Computed values

At the r²SCAN level, a neutral Mn vacancy in Mn7Pd9 (I4/mmm) (site 2a at 0 0 0, Mn-rich) shows a formation energy before geometry optimization of 2.28 eV and a change in total magnetic moment of 4.6 Bohr magnetons.
According to r2SCAN+rVV10, hexagonal Cu1 La3 Se7 Sn1 (10$\bar{1}$0) (P6$_3$) (terminated by half a plane of Cu, with Se beneath) has a surface energy γ of 0.76 J/m2.